DFT results

the Ti2HfCN2 (010) surface (Imm2, No. 44) (6.5 Å thick layer) was studied in optB88-vdW (remark: doubtful: it includes the strain energy of another functional's geometry), where its surface energy per unit area equals 1.8 J/m^2. Within PBEsol, a neutral vacancy on the aluminum sublattice (v_{Al}) (site 1 of 2) in Al2TaVO8 (Cm, No. 8) (36-atom host supercell, chemical potentials taken from the elemental phases) is found to have a formation energy E_f of 12.7 eV. Within LDA, the (100) surface of Rb2PdTe2 (Immm) (7.9 Å film) is found to have an electron work function of 3.1 eV. Within PBEsol, the CoCu (11-20) surface (P-6m2, No. 187) (4.9 Å thick layer) is found to have a density of states within about 0.2 eV of the Fermi energy of 1.117 states/eV per atom and a largest single-site spin moment (m_max) of 1.864 μ_B. Within LDA, neutral antisite magnesium on the iodine sublattice (Mg_{I}) in a sheet of MgI2 (36-atom simulation cell) (remark: doubtful: a missing or small moment may come from starting with too little spin, or none) is found to have an electron work function of 3.4 eV. A neutral vacancy on the carbon sublattice (V_{C}) (site 3 of 6) in SnSi5C6 (P3m1, No. 156) (36-atom simulation cell) was studied in PBE, where its average outward relaxation of the first-neighbor shell around the defect equals -0.021 Å and its maximum host-atom displacement equals 0.185 Å. InGaPSb (R3m, No. 160) was studied in PBE, where its volume per atom equals 28 A^3/atom. Within PBE, ZrV2H4 (I41/a, No. 88) is found to have a formation energy of -0.3 eV/atom. Within PBE, a neutral vacancy on the oxygen sublattice (V_{O}) in NaCl-type BaO (32-atom simulation cell) (remark: doubtful: the moment doesn't fit the electron count, so bands are partly filled on this k-mesh) is found to have a total spin moment m_s of the cell of 1.704 μ_B and a largest single-site spin moment (m_max) of 0.026 μ_B. Neutral antisite indium on the aluminum sublattice (In_{Al}) (site 2 of 3) in InAl3O6 (Cm, No. 8) (30-atom host supercell, chemical potentials taken from the elemental phases) was studied in PBEsol, where its formation energy E_f equals 3.8 eV. PtPd2Hg (C2/m, No. 12) was studied in PBE, where its density of states within about 0.2 eV of the Fermi energy equals 0.957 states/eV per atom and its mean magnitude of the group velocity on the Fermi surface equals 3.060 10⁵ m/s. the CdZnO2 (11-20) surface (P3m1, No. 156) (6.9 Å thick layer) was studied in HSE06@PBE, where its ionization potential (IP) equals 7.1 eV.